Calculated properties

According to r²SCAN, LuPaO4 [P4/mmm] has an ε$_{∞}$ of 5.08, a lowest zone-center optical phonon frequency of 113 cm⁻¹, a max. Gamma-point phonon frequency (incl. LO/TO splitting) of 638 cm⁻¹ and a mean infrared-active phonon frequency of 260 cm⁻¹.

According to r2SCAN+rVV10, Lu$_{2}$FeCF$_{2}$ [Immm] has a formation energy per atom of -2.15 eV atom⁻¹.

According to r2SCAN+rVV10, NaLi$_{3}$I$_{4}$ [Pmn2$_{1}$] has a net magnetic moment μ of 0.00 Bohr magnetons per atom.

At the Boltzmann equation in PET-MAD, on a structure that the potential relaxed and DFT didn't level, Ag2PbO2 [C2/c] (temperature: 300) shows an average lattice thermal conductivity at room temperature from the Boltzmann transport equation with a machine-learned potential of 2.59 W m-1 K-1, a phonon thermal conductivity in the direction of highest conductivity at room temperature from Boltzmann transport calculations with an ML potential of 3.31 W m-1 K-1, a smallest eigenvalue of κ$_{lat}$ (ML potential, phonon BTE, T = 300 K) of 1.98 W m-1 K-1, a MLIP-based Boltzmann-transport lattice thermal conductivity anisotropy (highest/lowest direction) at room temperature of 1.67, a direction-averaged LTC in the isotopically pure limit at room temperature (MLP-based phonon BTE) of 2.60 W m-1 K-1 and a MLIP-BTE average phonon linewidth normalized by frequency at room temperature of 2.3 %.